Computed values

compound & case & method & remark & result \\
\hline
amorphous SiO2 with 4.1 OH per nm² & reaction O-H* + Hf(NEtMe)4 → O-Hf(NEtMe)3* + HNEtMe (Hf(NEtMe)4 = tetrakis(ethylmethylamido)hafnium) at a full inhibitor layer of (dimethylamino)trimethylsilane (bound by SiMe3(NMe2) + H* → SiC3H9* + C2H7N; 2.8 per nm²), 1.45 nm² cell, gas at 10 Pa & transition-state theory on rev-vdW-DF2//r2SCAN+rVV10 & not checked against measurements; an unconfirmed saddle; one patch of a glass that a learned potential made; the slab has a lower form; with estimated vibrations & Arrhenius activation energy of the reaction from the adsorbed state at 250 °C 1.99 eV; log10(k/s⁻¹) from the adsorbed state at 250 °C -10.4; log10 of the backward rate constant (s⁻¹) at 250 °C 8.2; log10 of the reactive sticking probability at 250 °C -26.0 \\
gas-phase dissociation Si(vinyl)F3 → SiF3 + C2H3 & - & PBE0-D3(BJ)//ωB97X-D3(BJ) & not checked against measurements & bond dissociation energy at 0 K 4.46 eV \\